At the MS2 level, In5GaAs6 [P31m] (remark: doubtful: it includes the strain energy of another functional's geometry) shows an InAs–GaAs mixing energy (P63mc endmembers as reference) of 4.965 meV/atom.